{"compound": "Zn2AsAt", "space_group": "I-42d, tetragonal", "method": "r²SCAN+rVV10", "closest Zn–As contact distance [Å]": 2.37, "closest Zn–At contact distance [Å]": 2.95}
{"compound": "ZrTi2Sb", "space_group": "Cmcm", "method": "r²SCAN", "shortest Ti–Ti distance [Å]": 2.80, "closest Ti–Sb contact distance [Å]": 2.88, "closest Zr–Sb contact distance [Å]": 2.93}
{"compound": "Cr3Si4", "space_group": "I4/mmm, tetragonal", "method": "r²SCAN", "closest Cr–Si contact distance [Å]": 2.43, "shortest Si–Si distance [Å]": 2.44}
{"compound": "NaNp2F8", "space_group": "P-1, triclinic", "method": "r²SCAN+U", "closest Np–F contact distance [Å]": 2.29, "closest Na–F contact distance [Å]": 2.32}
{"compound": "ZnCoP2O7", "space_group": "P-1", "method": "r²SCAN+U", "closest P–O contact distance [Å]": 1.49, "closest Zn–O contact distance [Å]": 2.03, "closest Co–O contact distance [Å]": 2.04}
{"compound": "Y12Pd6Al", "space_group": "Im-3, cubic", "method": "r²SCAN", "closest Y–Pd contact distance [Å]": 2.70, "closest Y–Al contact distance [Å]": 3.47}
{"compound": "AgMnO2", "space_group": "Cmcm, orthorhombic", "method": "r²SCAN+U", "closest Mn–O contact distance [Å]": 1.93, "closest Ag–O contact distance [Å]": 2.08}
{"compound": "Sr3IrZn3", "space_group": "C2/m, monoclinic", "method": "r²SCAN", "closest Ir–Zn contact distance [Å]": 2.49, "shortest Zn–Zn distance [Å]": 2.65, "closest Sr–Zn contact distance [Å]": 3.13}